{"formula": "WTaN₂", "sg": "P-6m2, No. 187", "case": "(11-20)-oriented surface, 8.7 Å slab", "xc": "LDA", "density of states N(E) averaged over approximately EF ± 0.2 eV [states/eV per atom]": 0.362}
{"formula": "MnFeCo", "sg": "Fmm2", "case": "(100) surface, 5.5 Å film", "xc": "PBEsol", "remark": "doubtful", "density of states N(E) averaged over approximately EF ± 0.2 eV [states/eV per atom]": 1.384, "spin polarisation near the Fermi level [%]": -16.06, "maximum atom-resolved spin moment [μB]": 3.711}
{"formula": "1T-LiTiS2", "sg": "P-3m1", "xc": "r2SCAN", "density of states N(E) averaged over approximately EF ± 0.2 eV [states/eV per atom]": 0.488, "average Fermi velocity [10⁵ m/s]": 3.883}
{"formula": "Al₂In₂AuCo", "sg": "R-3m, No. 166", "case": "(11-20)-oriented surface, 8.4 Å slab", "xc": "PBE", "remark": "doubtful", "density of states N(E) averaged over approximately EF ± 0.2 eV [states/eV per atom]": 0.632}
{"formula": "NiPtGe₂", "sg": "Pmn2₁, No. 31", "case": "(100)-oriented surface, 7.2 Å slab", "xc": "r2SCAN", "density of states N(E) averaged over approximately EF ± 0.2 eV [states/eV per atom]": 0.470}
{"formula": "Al₅Cd", "sg": "P2/m, No. 10", "case": "(001)-oriented surface, 14.4 Å slab", "xc": "LDA", "density of states N(E) averaged over approximately EF ± 0.2 eV [states/eV per atom]": 0.412}
{"formula": "ScS", "case": "(001) film, about 8 Å thick, with In for the outermost Sc", "xc": "LDA", "density of states N(E) averaged over approximately EF ± 0.2 eV [states/eV per atom]": 0.898}
{"formula": "WP2", "sg": "Cmc21", "case": "(010) surface, 16.7 Å film", "xc": "LDA", "density of states N(E) averaged over approximately EF ± 0.2 eV [states/eV per atom]": 0.327}
{"formula": "Pt2Mo-type VNi2", "sg": "Immm", "xc": "PBEsol", "density of states N(E) averaged over approximately EF ± 0.2 eV [states/eV per atom]": 0.851, "average Fermi velocity [10⁵ m/s]": 3.506}
{"formula": "Rh", "sg": "Fm-3m", "case": "(111) surface, 11.1 Å film", "xc": "PBE", "density of states N(E) averaged over approximately EF ± 0.2 eV [states/eV per atom]": 1.648}
{"formula": "ordered In₀.₂₅Al₀.₇₅", "case": "(0001)-oriented film, with a thickness of about 8 Å", "xc": "WC", "remark": "doubtful", "density of states N(E) averaged over approximately EF ± 0.2 eV [states/eV per atom]": 0.528}
{"formula": "SnAg₃", "sg": "Pmmn, No. 59", "case": "(100)-oriented surface, 9.6 Å slab", "xc": "PBE", "density of states N(E) averaged over approximately EF ± 0.2 eV [states/eV per atom]": 0.276}
{"formula": "Ti2HfCN2", "sg": "Immm", "case": "(010) surface, 8.8 Å film", "xc": "r2SCAN+rVV10", "density of states N(E) averaged over approximately EF ± 0.2 eV [states/eV per atom]": 0.307}
{"formula": "WC-type NbN", "sg": "P-6m2", "case": "(11-20) surface, 8.9 Å film", "xc": "revPBE", "density of states N(E) averaged over approximately EF ± 0.2 eV [states/eV per atom]": 0.563}
{"formula": "Pd", "sg": "Fm-3m", "case": "(111) surface, 4.6 Å film", "xc": "PBE", "density of states N(E) averaged over approximately EF ± 0.2 eV [states/eV per atom]": 2.407}
{"formula": "W₃Ge₂Si₄", "sg": "C2/m, No. 12", "xc": "LDA", "density of states N(E) averaged over approximately EF ± 0.2 eV [states/eV per atom]": 0.120}